Relaxed structures from a DFT study of Cr on Si's site at the perfect 60° dislocation in Si (Fd-3m)

They can include metastable forms and reference structures, such as a clean host or a free molecule. Learned potentials proposed many of the starting structures, and made any amorphous part.

The defect in the dipole's cell (CrSi575, charge +2, net moment 2 μB), relaxed in r2SCAN:
576
Lattice="18.2425 -18.9558 -1.0481 21.6862 18.9558 0.6063 0 0 15.3992" pbc="T T T"
Si 23.876 -0.399 -0.192
Si 26.045 0.429 -0.23
Si 17.629 -2.758 -0.069
Si 19.816 -16.202 0.01
Si 22.102 -15.402 0.021
Si 20.056 -6.716 0.045
Si 22.27 -5.919 0.045
Si 15.475 -3.594 -0.001
Si 22.115 -3.551 -0.04
Si 24.332 -2.737 -0.02
Si 15.467 -15.433 0.062
Si 15.635 -13.081 0.134
Si 22.274 -13.032 0.07
Si 17.842 -12.25 0.086
Si 24.549 -12.267 0.109
Si 17.894 -9.888 0.104
Si 24.598 -9.871 0.106
Si 20.106 -9.082 0.078
Si 13.502 -6.83 0.142
Si 26.849 -6.64 0.118
Si 15.645 -5.947 0.08
Si 29.102 -3.282 0.129
Si 11.298 -3.172 0.138
Si 13.545 -9.148 0.172
Si 26.854 -9.068 0.164
Si 29.098 -5.742 0.182
Si 11.346 -9.88 0.342
Si 10.891 -0.924 0.327
Si 31.53 -2.605 0.374
Si 9.131 -6.143 0.476
Si 38.782 -0.424 0.517
Si 32.15 -0.271 0.458
Si 34.453 0.407 0.532
Si 6.917 -6.791 0.6
Si 9.145 -3.857 0.591
Si 34.932 2.735 0.726
Si 4.994 -2.745 0.756
Si 30.831 3.858 0.891
Si 33.037 6.771 0.881
Si 5.432 -0.409 0.969
Si 7.706 0.315 1.037
Si 1.134 0.41 0.974
Si 30.822 6.137 1.017
Si 8.398 2.623 1.132
Si 28.606 9.857 1.129
Si 28.72 3.059 1.26
Si 10.841 3.294 1.339
Si 10.841 5.748 1.294
Si 26.475 6.749 1.28
Si 13.087 9.064 1.313
Si 26.42 9.086 1.277
Si 24.306 13.061 1.343
Si 17.677 5.913 1.429
Si 24.308 5.924 1.378
Si 13.094 6.638 1.357
Si 19.891 6.708 1.424
Si 19.838 9.073 1.397
Si 15.343 9.866 1.374
Si 22.051 9.874 1.368
Si 22.098 12.235 1.394
Si 15.388 12.262 1.375
Si 17.662 13.023 1.414
Si 24.462 15.415 1.422
Si 29.215 0.745 1.476
Si 15.623 2.728 1.491
Si 22.312 2.741 1.53
Si 17.834 3.547 1.509
Si 24.466 3.574 1.465
Si 17.826 15.393 1.467
Si 20.112 16.187 1.477
Si 13.975 -0.451 1.669
Si 20.552 -0.412 1.712
Si 16.116 0.391 1.657
Si 22.737 0.402 1.717
Si 27.212 -0.32 1.788
Si 18.748 -15.403 1.944
Si 18.758 -3.564 1.872
Si 25.548 -3.506 1.942
Si 14.376 -2.801 1.917
Si 20.947 -2.76 1.862
Si 16.51 -16.239 1.969
Si 18.929 -13.041 2.002
Si 21.168 -12.239 1.995
Si 21.222 -9.869 2.004
Si 16.803 -9.093 2.034
Si 23.46 -9.08 2.02
Si 16.743 -6.739 2.007
Si 23.424 -6.7 1.982
Si 18.929 -5.925 1.962
Si 25.659 -5.888 2.021
Si 12.361 -3.904 2.044
Si 27.795 -2.634 2.005
Si 14.589 -12.255 2.069
Si 14.62 -9.919 2.095
Si 27.976 -9.916 2.108
Si 30.23 -6.611 2.132
Si 12.438 -6.186 2.118
Si 32.519 -5.875 2.25
Si 10.24 -9.163 2.302
Si 32.641 -3.487 2.291
Si 10.232 -6.864 2.365
Si 34.985 -2.76 2.355
Si 35.481 -0.427 2.445
Si 31.322 0.698 2.444
Si 5.868 -5.967 2.545
Si 8.127 -2.948 2.547
Si 37.753 0.378 2.459
Si 5.942 -3.64 2.651
Si 33.981 3.628 2.68
Si 10.844 -0.89 2.772
Si 31.779 2.968 2.779
Si 34.072 5.954 2.782
Si 2.183 -0.398 2.901
Si 4.47 0.407 2.936
Si 8.565 -0.665 2.958
Si 4.95 2.744 2.995
Si 29.722 6.83 2.976
Si 29.699 9.13 3.036
Si 7.297 3.469 3.058
Si 7.42 5.86 3.091
Si 27.576 5.984 3.195
Si 9.71 6.604 3.195
Si 11.964 9.909 3.219
Si 25.323 9.905 3.196
Si 25.354 12.239 3.246
Si 12.148 2.629 3.318
Si 27.664 3.639 3.289
Si 14.285 5.88 3.302
Si 16.52 6.694 3.34
Si 23.2 6.721 3.302
Si 16.481 9.074 3.307
Si 23.142 9.076 3.285
Si 18.72 9.86 3.321
Si 18.772 12.23 3.336
Si 21.013 13.028 3.328
Si 25.556 2.767 3.4
Si 14.396 3.497 3.379
Si 21.181 3.554 3.436
Si 21.012 5.914 3.352
Si 21.189 15.39 3.393
Si 23.433 16.218 3.371
Si 12.691 0.311 3.498
Si 18.994 2.748 3.455
Si 17.226 -0.419 3.621
Si 19.395 0.401 3.611
Si 23.909 -0.407 3.679
Si 26.072 0.462 3.688
Si 15.487 -3.597 3.844
Si 22.108 -3.559 3.81
Si 17.637 -2.762 3.787
Si 24.325 -2.751 3.834
Si 19.816 -16.201 3.861
Si 15.471 -15.433 3.908
Si 22.098 -15.396 3.87
Si 22.272 -13.029 3.92
Si 17.846 -12.253 3.936
Si 20.105 -9.086 3.928
Si 20.052 -6.72 3.893
Si 15.645 -5.952 3.935
Si 22.266 -5.926 3.894
Si 11.22 -2.99 3.85
Si 15.638 -13.078 3.977
Si 24.545 -12.265 3.957
Si 17.894 -9.891 3.953
Si 24.595 -9.872 3.955
Si 26.852 -9.075 4.015
Si 13.516 -6.868 4.046
Si 26.843 -6.651 3.97
Si 29.097 -5.766 4.035
Si 29.09 -3.318 3.99
Si 13.55 -9.179 4.05
Si 11.343 -9.901 4.197
Si 31.523 -2.656 4.216
Si 9.14 -6.093 4.314
Si 32.153 -0.343 4.337
Si 6.925 -6.755 4.444
Si 9.138 -3.796 4.415
Si 38.793 -0.43 4.376
Si 34.457 0.399 4.378
Si 5.016 -2.747 4.621
Si 34.934 2.733 4.576
Si 33.023 6.747 4.737
Si 1.123 0.413 4.821
Si 30.806 3.792 4.771
Si 5.527 -0.42 4.86
Si 30.808 6.087 4.866
Si 7.873 0.294 4.974
Si 8.43 2.63 4.993
Si 28.603 9.894 4.977
Si 10.847 5.752 5.148
Si 26.441 6.825 5.083
Si 26.405 9.142 5.101
Si 10.856 3.302 5.198
Si 24.302 5.934 5.223
Si 13.099 6.64 5.208
Si 13.089 9.065 5.164
Si 19.837 9.074 5.247
Si 15.346 9.862 5.226
Si 22.051 9.876 5.216
Si 22.099 12.239 5.245
Si 15.392 12.255 5.23
Si 24.312 13.055 5.195
Si 15.61 2.729 5.337
Si 28.725 2.949 5.272
Si 24.456 3.58 5.313
Si 17.673 5.912 5.279
Si 19.889 6.707 5.273
Si 17.666 13.016 5.266
Si 17.835 15.383 5.322
Si 24.475 15.413 5.281
Si 20.116 16.182 5.328
Si 22.304 2.746 5.372
Si 17.827 3.543 5.358
Si 13.844 -0.496 5.491
Si 16.013 0.381 5.49
Si 22.708 0.403 5.544
Si 20.543 -0.415 5.552
Si 18.759 -3.569 5.727
Si 20.945 -2.762 5.713
Si 27.249 -0.333 5.671
Si 16.511 -16.237 5.82
Si 18.751 -15.406 5.798
Si 21.168 -12.242 5.848
Si 23.418 -6.706 5.834
Si 18.934 -5.929 5.813
Si 12.29 -3.733 5.806
Si 25.54 -3.513 5.795
Si 14.379 -2.804 5.754
Si 18.929 -13.043 5.855
Si 14.599 -12.274 5.922
Si 21.22 -9.872 5.856
Si 16.806 -9.095 5.885
Si 23.458 -9.086 5.872
Si 16.749 -6.739 5.858
Si 12.391 -6.057 5.933
Si 25.653 -5.894 5.875
Si 27.789 -2.649 5.86
Si 14.634 -9.947 5.954
Si 27.976 -9.916 5.96
Si 30.231 -6.617 5.99
Si 10.244 -9.14 6.141
Si 32.521 -5.88 6.103
Si 32.644 -3.493 6.15
Si 10.225 -6.839 6.204
Si 34.989 -2.764 6.205
Si 35.484 -0.431 6.3
Si 37.758 0.379 6.311
Si 31.38 0.648 6.291
Si 5.884 -5.955 6.402
Si 8.189 -2.946 6.421
Si 29.096 0.87 6.395
Si 5.985 -3.626 6.515
Si 34.001 3.626 6.537
Si 31.815 2.938 6.639
Si 34.079 5.951 6.633
Si 2.154 -0.397 6.74
Si 4.426 0.416 6.75
Si 4.945 2.747 6.839
Si 29.712 6.854 6.807
Si 8.767 -0.719 6.915
Si 7.294 3.481 6.9
Si 7.418 5.868 6.938
Si 29.704 9.152 6.871
Si 27.507 6.166 7.022
Si 9.708 6.607 7.045
Si 27.574 3.884 7.06
Si 23.143 9.083 7.134
Si 11.965 9.906 7.072
Si 25.329 9.904 7.056
Si 25.366 12.242 7.102
Si 12.152 2.599 7.178
Si 25.562 2.784 7.237
Si 14.395 3.488 7.234
Si 14.284 5.874 7.155
Si 21.014 5.915 7.201
Si 16.519 6.69 7.193
Si 23.2 6.729 7.15
Si 16.48 9.072 7.161
Si 18.72 9.858 7.174
Si 18.769 12.229 7.192
Si 21.01 13.025 7.181
Si 21.18 15.388 7.248
Si 23.419 16.216 7.217
Si 18.993 2.748 7.302
Si 21.18 3.554 7.284
Si 17.215 -0.415 7.439
Si 12.756 0.287 7.421
Si 19.392 0.4 7.446
Si 23.819 -0.406 7.507
Si 25.959 0.435 7.489
Si 17.628 -2.757 7.631
Si 19.816 -16.206 7.718
Si 22.102 -15.405 7.725
Si 20.051 -6.721 7.746
Si 22.263 -5.926 7.745
Si 15.475 -3.593 7.699
Si 22.105 -3.56 7.66
Si 24.315 -2.742 7.681
Si 15.479 -15.436 7.766
Si 15.639 -13.084 7.835
Si 22.273 -13.035 7.773
Si 17.844 -12.253 7.788
Si 24.547 -12.27 7.811
Si 17.893 -9.891 7.805
Si 24.595 -9.875 7.807
Si 20.104 -9.086 7.779
Si 13.502 -6.828 7.841
Si 26.844 -6.649 7.822
Si 15.646 -5.946 7.78
Si 29.094 -3.309 7.844
Si 11.3 -3.168 7.837
Si 13.545 -9.147 7.871
Si 26.851 -9.074 7.867
Si 29.097 -5.76 7.889
Si 11.346 -9.877 8.04
Si 10.892 -0.92 8.025
Si 31.533 -2.64 8.068
Si 9.132 -6.135 8.176
Si 32.21 -0.333 8.217
Si 34.486 0.391 8.249
Si 6.917 -6.78 8.3
Si 9.146 -3.852 8.29
Si 38.773 -0.425 8.25
Si 34.948 2.725 8.43
Si 4.993 -2.746 8.457
Si 30.798 3.849 8.584
Si 33.031 6.775 8.575
Si 5.43 -0.409 8.67
Si 7.705 0.314 8.737
Si 1.129 0.406 8.691
Si 30.816 6.132 8.692
Si 29.037 0.923 8.846
Si 8.397 2.623 8.832
Si 28.599 9.872 8.83
Si 28.634 3.175 8.967
Si 10.841 3.294 9.039
Si 10.841 5.747 8.995
Si 26.43 6.832 8.986
Si 13.088 9.062 9.016
Si 26.397 9.145 8.982
Si 24.308 13.055 9.043
Si 24.452 3.586 9.147
Si 17.679 5.915 9.13
Si 24.293 5.938 9.076
Si 13.096 6.637 9.058
Si 19.893 6.708 9.124
Si 19.839 9.073 9.098
Si 15.344 9.865 9.08
Si 22.052 9.874 9.069
Si 22.099 12.235 9.095
Si 15.388 12.261 9.09
Si 17.663 13.022 9.122
Si 24.463 15.411 9.122
Si 15.624 2.729 9.192
Si 22.302 2.747 9.223
Si 17.836 3.548 9.21
Si 17.825 15.392 9.186
Si 20.111 16.186 9.187
Si 13.977 -0.449 9.37
Si 20.532 -0.412 9.415
Si 27.176 -0.294 9.435
Si 16.119 0.393 9.36
Si 22.707 0.406 9.417
Si 18.755 -3.565 9.573
Si 25.546 -3.495 9.639
Si 14.378 -2.799 9.617
Si 20.943 -2.759 9.563
Si 16.502 -16.242 9.682
Si 18.743 -15.405 9.65
Si 18.927 -13.042 9.705
Si 21.166 -12.239 9.697
Si 21.222 -9.87 9.705
Si 16.799 -9.097 9.734
Si 23.459 -9.079 9.721
Si 16.741 -6.742 9.707
Si 23.423 -6.698 9.683
Si 18.927 -5.926 9.663
Si 25.657 -5.881 9.722
Si 12.363 -3.901 9.744
Si 27.786 -2.605 9.699
Si 14.579 -12.262 9.765
Si 14.615 -9.924 9.793
Si 27.975 -9.918 9.811
Si 30.228 -6.617 9.841
Si 12.44 -6.182 9.817
Si 10.243 -9.156 9.999
Si 32.512 -5.865 9.962
Si 32.619 -3.472 10.019
Si 31.126 0.703 10.027
Si 10.234 -6.858 10.064
Si 34.965 -2.753 10.067
Si 5.869 -5.965 10.249
Si 8.129 -2.947 10.248
Si 35.417 -0.414 10.211
Si 37.714 0.38 10.189
Si 5.943 -3.639 10.353
Si 31.761 2.929 10.443
Si 33.961 3.612 10.363
Si 10.846 -0.889 10.472
Si 34.062 5.941 10.47
Si 2.187 -0.402 10.609
Si 4.473 0.405 10.639
Si 8.567 -0.664 10.658
Si 4.951 2.743 10.698
Si 29.723 6.838 10.658
Si 29.703 9.138 10.727
Si 7.298 3.468 10.76
Si 7.421 5.859 10.793
Si 27.543 6.09 10.889
Si 9.709 6.603 10.896
Si 11.964 9.906 10.922
Si 25.318 9.918 10.918
Si 12.149 2.629 11.019
Si 27.619 3.78 10.961
Si 14.287 5.88 11.004
Si 16.523 6.692 11.043
Si 23.199 6.723 11.008
Si 16.483 9.073 11.012
Si 23.141 9.078 10.989
Si 18.723 9.858 11.024
Si 18.774 12.228 11.041
Si 25.351 12.248 10.959
Si 21.015 13.025 11.031
Si 25.554 2.798 11.077
Si 14.398 3.497 11.081
Si 21.185 3.555 11.138
Si 21.012 5.915 11.057
Si 21.19 15.387 11.099
Si 23.435 16.213 11.074
Si 12.692 0.311 11.199
Si 18.998 2.748 11.158
Si 17.227 -0.419 11.327
Si 19.397 0.401 11.321
Si 26.073 0.49 11.35
Si 23.913 -0.385 11.357
Si 15.486 -3.598 11.544
Si 22.115 -3.549 11.509
Si 17.637 -2.763 11.488
Si 24.331 -2.728 11.532
Si 19.815 -16.2 11.563
Si 15.44 -15.438 11.608
Si 22.098 -15.395 11.571
Si 22.272 -13.028 11.62
Si 17.836 -12.255 11.636
Si 20.104 -9.084 11.627
Si 20.055 -6.716 11.593
Si 15.643 -5.954 11.636
Si 22.269 -5.917 11.593
Si 11.22 -2.99 11.55
Si 15.624 -13.082 11.676
Si 24.545 -12.264 11.658
Si 17.891 -9.892 11.653
Si 24.595 -9.87 11.655
Si 13.545 -9.184 11.749
Si 26.849 -9.071 11.715
Si 13.513 -6.872 11.745
Si 26.841 -6.646 11.67
Si 29.087 -5.759 11.734
Si 29.077 -3.311 11.684
Si 11.338 -9.911 11.892
Si 31.468 -2.599 11.921
Si 9.141 -6.093 12.015
Si 6.928 -6.759 12.145
Si 9.138 -3.796 12.116
Si 38.787 -0.429 12.082
Si 31.839 -0.224 12.098
Si 34.265 0.423 12.103
Si 5.018 -2.747 12.323
Si 34.892 2.728 12.278
Si 30.807 3.765 12.436
Si 33.017 6.735 12.426
Si 1.12 0.413 12.523
Si 30.805 6.064 12.537
Si 5.534 -0.422 12.561
Si 7.877 0.293 12.675
Si 8.432 2.629 12.693
Si 28.608 9.887 12.677
Si 28.725 2.849 12.762
Si 10.848 5.752 12.848
Si 26.445 6.831 12.814
Si 26.408 9.149 12.825
Si 10.857 3.302 12.898
Si 24.306 5.935 12.931
Si 13.099 6.64 12.909
Si 13.089 9.065 12.866
Si 15.344 9.865 12.928
Si 22.052 9.873 12.922
Si 22.101 12.236 12.948
Si 15.389 12.26 12.934
Si 24.313 13.055 12.907
Si 15.612 2.727 13.039
Si 24.469 3.58 13.005
Si 17.675 5.909 12.981
Si 19.89 6.704 12.978
Si 19.838 9.071 12.95
Si 17.664 13.019 12.967
Si 17.826 15.387 13.026
Si 24.478 15.412 12.986
Si 20.11 16.183 13.029
Si 22.314 2.751 13.077
Si 17.83 3.54 13.061
Si 13.843 -0.498 13.193
Si 16.013 0.379 13.193
Si 22.739 0.411 13.245
Si 20.566 -0.41 13.259
Si 27.349 -0.2 13.272
Si 18.762 -3.567 13.427
Si 20.95 -2.759 13.413
Si 16.496 -16.235 13.515
Si 18.741 -15.404 13.494
Si 21.167 -12.237 13.547
Si 23.432 -6.686 13.533
Si 18.935 -5.927 13.513
Si 12.288 -3.737 13.506
Si 25.572 -3.462 13.488
Si 14.377 -2.807 13.455
Si 27.818 -2.551 13.543
Si 18.926 -13.041 13.552
Si 14.583 -12.28 13.622
Si 21.224 -9.864 13.554
Si 16.802 -9.097 13.584
Si 23.464 -9.072 13.571
Si 16.749 -6.74 13.557
Si 12.389 -6.062 13.633
Si 25.668 -5.86 13.573
Si 14.629 -9.952 13.654
Si 27.976 -9.913 13.659
Si 30.228 -6.608 13.685
Si 10.245 -9.151 13.84
Si 32.513 -5.857 13.798
Si 32.619 -3.461 13.84
Si 10.223 -6.847 13.903
Si 34.969 -2.749 13.899
Si 35.422 -0.407 13.97
Si 37.721 0.384 13.997
Si 5.886 -5.96 14.104
Si 8.189 -2.947 14.122
Si 30.91 0.726 14.127
Si 5.987 -3.631 14.216
Si 33.952 3.612 14.235
Si 31.758 2.911 14.342
Si 34.062 5.938 14.33
Si 2.164 -0.396 14.433
Si 4.433 0.417 14.446
Si 4.949 2.749 14.537
Si 29.749 6.831 14.499
Si 8.767 -0.722 14.616
Cr 28.551 1.362 14.634
Si 7.296 3.483 14.599
Si 7.419 5.87 14.637
Si 29.707 9.135 14.569
Si 27.628 3.768 14.722
Si 27.57 6.085 14.702
Si 9.709 6.609 14.744
Si 23.147 9.078 14.839
Si 11.964 9.912 14.77
Si 25.335 9.896 14.776
Si 25.369 12.237 14.813
Si 12.151 2.598 14.878
Si 25.564 2.776 14.946
Si 14.394 3.487 14.934
Si 14.283 5.872 14.855
Si 21.017 5.912 14.907
Si 16.518 6.688 14.892
Si 23.205 6.723 14.858
Si 16.479 9.07 14.859
Si 18.718 9.857 14.873
Si 18.77 12.226 14.889
Si 21.01 13.024 14.879
Si 21.182 15.386 14.943
Si 23.42 16.22 14.915
Si 18.999 2.747 15.005
Si 21.188 3.551 14.989
Si 17.222 -0.415 15.14
Si 12.753 0.284 15.121
Si 19.402 0.399 15.147
